amorphous InGaZnO4 (a-InGaZnO4), O atom (neighbours Ga at 1.79 Å (which has 4 O), Ga at 1.79 Å (4 O); 2.96 Å from the defect) at an O vacancy holding one H (charge +1; as H on metal; the missing O was bonded to 1 Ga and 2 Zn; nearest metals Zn at 1.9 Å, Zn at 2.1 Å, Ga at 2.1 Å, Zn at 2.8 Å and In at 3.3 Å); HSE06 ΔSCF on r2SCAN geometries (remark: not checked against measurements; a learned potential made the glass; includes a lasting rearrangement of the glass; without the cell's charged background, about 0.2 eV higher per unit of positive charge); O 1s XPS binding energy shift vs. the mean over O atoms in the defect-free film -0.34 eV